Calculated properties

| formula | space group | system | functional | remark | result |
|---|---|---|---|---|---|
| Ca₆NiCu₅As₆ | No. 189 | - | HSE06 | - | volume 20.0 Å³ per atom |
| CsSc₅Zr₂Te₁₂ | No. 12 | - | r²SCAN+rVV10 | - | shear modulus 14 GPa; Young's modulus 36 GPa |
| BaEuO₂ | No. 166 | - | r2SCAN | the magnetic order is undecided | magnetic moment 0.00 μB per atom |
| Zr₆Sn₁₆TaTcO₄₈ | No. 162 | - | r2SCAN | - | largest atomic moment 1.30 μB; magnetisation 0.00 T; lead of parallel spins over the best other order -7.1 meV per magnetic atom |
| Mg2Al6B2C5 | R-3c | (11-20) surface | r2SCAN | - | ionization energy 3.83 eV |
| CuHgInTe₃ | No. 8 | - | the study of doping limits (r²SCAN+rVV10, against HSE06's band edges) | - | n-type doping limit below the conduction-band bottom 0.14 eV; p-type doping limit above the valence-band top -0.05 eV |
| CdGa₂SiAs₄ | No. 121 | - | r2SCAN | - | bulk modulus 70 GPa |
| Sr₂Sc₂GeO₃ | No. 129 | - | r2SCAN | - | formation energy -2.51 eV per atom |